DFT results

CaSbO3 [R-3, rhombohedral], +4.5% shear, axes [11-20] and [0001] / DFT (LDA) / energy relative to the unstrained cell 4.661 meV/atom / shear stress 2.461 GPa
Na6O2ClBr [Cmmm] / MACE-MPA-0 (machine-learned potential) / volume 20.0 Å³ per atom
TaCo4Ti5 [P4/mmm, tetragonal] / DFT-r2SCAN (remark: doubtful: the cells may be in different spin or electronic states, so their differences needn't come from the stated change) / density 7.896 g/cm³ / mean distance to the nearest neighbour 2.587 Å / lattice constant c 15.48 Å / mean distance from the Ta site to its 14 nearest neighbours 2.978 Å
Pt3Cu7 [Amm2, orthorhombic] / MACE-MPA-0 (machine-learned potential) / bulk modulus 162 GPa
MoW8 [I4/mmm, tetragonal] / DFT-r2SCAN / density of states within about 0.2 eV of the Fermi level 0.418 states/eV per atom
AgZn5 [P-62m] / LAK (remark: doubtful: it includes the strain energy of another functional's geometry) / formation energy 0.02 eV per atom
LaWO4 [I4_1/a, tetragonal] / DFT-r2SCAN (remark: doubtful: the average over energy may be far from the value at the Fermi level itself, and can even change the other way) / density of states within about 0.4 eV of the Fermi level 0.483 states/eV per atom
NaTaO2 [P6_3/mmc, hexagonal] / MACE-MPA-0 (machine-learned potential) / elastic constant C44 94.55 GPa / Poisson's ratio (Hill average) 0.242 / longitudinal speed of sound in a polycrystal 5.926 km/s / transverse speed of sound in a polycrystal 3.459 km/s / elastic Debye temperature 514.0 K